DFT results

[ωB97M-V/SMD//B3LYP-D4] initial TS of Si-N bond breaking in Si(NH₂)₂F-N(SiH₃)₂ (silicon nitride cluster model) by OH⁻ in the presence of N(CH₃)₄⁺ in aqueous solution, 3 further explicit waters, etchant at 1 mol/L, its parts already together, associative path; at this point: Si-O forms and H transfer: Wiberg bond index (WBI) for the Si-N bond to the departing group = 0.70, IAO charge on the central Si atom = 1.81 e, net atomic charge of the leaving N from IAO population analysis = -1.34 e, WBI of the forming Si–O bond = 0.15
[ωB97M-V/SMD//B3LYP-D4] fourth transition state in the aqueous cleavage of the Si-N bond of SiF3-NHSi(OH)3 (a cluster model of silicon nitride) by F⁻, 3 further explicit waters, etchant at 1 mol/L, associative path; at this point: Si-N breaks: Wiberg bond index (WBI) for the Si-N bond to the departing group = 0.06, IAO charge on the central Si atom = 2.03 e, net atomic charge of the leaving N from IAO population analysis = -1.05 e
[ωB97M-V/SMD//B3LYP-D4] second transition state (TS2) for breaking the Si-N bond of the Si3N4 model cluster SiH(OH)₂-NHSiH₃ with H₂F₃⁻(aq), 3 further explicit waters, etchant at 1 mol/L, associative path; at this point: Si-N breaks: Wiberg bond index (WBI) for the Si-N bond to the departing group = 0.23, IAO charge on the central Si atom = 1.66 e, net atomic charge of the leaving N from IAO population analysis = -0.98 e
[ωB97M-V/SMD//B3LYP-D4] the second transition state in the aqueous cleavage of the Si-N bond of Si(CH3)3-NHSiH3 (a cluster model of SiCN) by water (helped by NH3), 3 further explicit waters, etchant at 1 mol/L, associative path; at this point: Si-N breaks and H transfer: Wiberg bond index (WBI) for the Si-N bond to the departing group = 0.45, IAO charge on the central Si atom = 1.46 e, net atomic charge of the leaving N from IAO population analysis = -1.10 e
[ωB97M-V/SMD//B3LYP-D4] third transition state in the aqueous cleavage of the Si-N bond of Si(CH2SiH3)(OH)2-NHSiH3 (a cluster model of SiCN) by HO2⁻ (keeping its O-O bond), 3 further explicit waters, etchant at 1 mol/L, associative path; at this point: Si-N breaks and H transfer: Wiberg bond index (WBI) for the Si-N bond to the departing group = 0.32, IAO charge on the central Si atom = 1.73 e, net atomic charge of the leaving N from IAO population analysis = -0.94 e
[ωB97M-V/SMD//B3LYP-D4] INT3 species formed when aqueous HF cleaves the Si-N bond of the SiCN cluster model SiF₃-N(CH₃)₂, 3 further explicit waters, etchant at 1 mol/L, associative path; at this point: adduct: Wiberg bond index (WBI) for the Si-N bond to the departing group = 0.43, IAO charge on the central Si atom = 1.97 e, net atomic charge of the leaving N from IAO population analysis = -0.48 e, WBI(Si–O, new bond) = 0.40
[ωB97M-V/SMD//B3LYP-D4] second transition state in the aqueous cleavage of the Si-N bond of Si(OSiH3)3-NHSiH3 (a cluster model of silicon oxynitride) by HF2⁻ with NH4⁺, 3 further explicit waters, etchant at 1 mol/L, its parts already together, associative path; at this point: H transfer: Wiberg bond index (WBI) for the Si-N bond to the departing group = 0.63, IAO charge on the central Si atom = 1.86 e, net atomic charge of the leaving N from IAO population analysis = -1.06 e
[ωB97M-V/SMD//B3LYP-D4] TS2 of Si-N bond scission in the Si(OH)₃-NHSiH₃ cluster (silicon nitride model) under aqueous acid hydrolysis by H₃O⁺, no further explicit waters, etchant at 1 mol/L, associative path; at this point: Si-N breaks: Wiberg bond index (WBI) for the Si-N bond to the departing group = 0.05, IAO charge on the central Si atom = 1.99 e, net atomic charge of the leaving N from IAO population analysis = -1.02 e